First-principles data

| Formula | Symmetry | System | Method | Remark | Smallest-magnitude principal value of the ¹⁷O hyperfine tensor [MHz] | ¹⁷O principal hyperfine coupling constant (middle by magnitude) [MHz] | ¹⁷O A-tensor eigenvalue of largest magnitude [MHz] | Core spin-polarisation contribution to A_iso(¹⁷O) [MHz] |
|---|---|---|---|---|---|---|---|---|
| monoclinic HfO2 | P21/c | S–Ba complex (S_O–Ba_Hf), charge -1, spin 1/2, on the O site with 3 Hf at a mean 2.08 Å, about C1 symmetry, nucleus: O with 3 Hf at 2.06 to 2.25 Å and 1 S at 2.31 Å, 2.31 Å from the atom with the most spin | HSE06 | this charge is never the stable one | -12.3 | -13.2 | -159 | 41.8 |